First-principles data

GaInO$_4$Zn (P2/m), complex of a Si-on-Ga substitution and a Ga vacancy defect, Ga and Zn ordered in rows, charge -1, spin 1/2, about C1 symmetry, nucleus: In with 6 O at 2.09 to 2.29 Å, 4.83 Å from the atom with the most spin; HSE06 (remark: this charge is never the stable one; the isotropic part lacks core polarization); ¹¹⁵In hyperfine A-tensor eigenvalue with the smallest absolute value: -11.5 MHz; A(¹¹⁵In) principal value (second largest in magnitude): -12.7 MHz; ¹¹⁵In HFC tensor principal value of greatest magnitude: -12.8 MHz
bixbyite In$_2$O$_3$, complex of a N-on-O substitution and a Si-on-In substitution, charge +1, spin 1/2, on the In site with 6 O at a mean 2.19 Å, about C1 symmetry, nucleus: In with 5 O at 2.13 to 2.40 Å and 1 N at 2.14 Å, 2.14 Å from the atom with the most spin; HSE06 (remark: this charge is never the stable one; the isotropic part lacks core polarization); ¹¹⁵In hyperfine A-tensor eigenvalue with the smallest absolute value: -199 MHz; A(¹¹⁵In) principal value (second largest in magnitude): -205 MHz; ¹¹⁵In HFC tensor principal value of greatest magnitude: -215 MHz